Computed values

We ran DFT-LDA on Nb$_{2}$MoN$_{3}$ (Immm) and found that its mean atomic volume is 10.1 Å³/atom.